tetragonal SrMg$_2$SnGe (space group I4mm, no. 107) by DFT-r2SCAN => total DOS at the Fermi energy calculated with SOC 0.25 per eV per atom
monoclinic Ba$_3$ZrV$_2$O$_9$ (space group C2, no. 5) by r²SCAN+U => m*$_{DOS}$ (electrons) 3.3 mₑ, conduction band effective density of states N$_c$ at 300 K 1.5e+20 per cm³, splitting between the lowest CB and the next like-spin CB 0.04 eV, effective mass of holes 5.9 mₑ, density of states effective mass of holes 7.7 mₑ, N$_v$ at 300 K 5.3e+20 per cm³
tetragonal Na$_4$CP$_2$O$_7$·2H$_2$O (space group P$\bar{4}$, no. 81) by r²SCAN+rVV10 shifted to the HSE06 gap => direct absorption onset at α = 1 μm⁻¹ 3.85 eV, calculated absorption onset relative to the band gap 0.07 eV, direct absorption onset at α = 10 μm⁻¹ 5.80 eV, direct-transition absorption coefficient α(589 nm) 0.00 per μm, η$_{max}$ of an ideal 0.5 μm thick solar cell (direct transitions only) 0.1 %
tetragonal FrTl$_2$NbS$_4$ (space group I$\bar{4}$2m, no. 121) by r²SCAN+rVV10 => energy separation ΔE to the next valence band 0.17 eV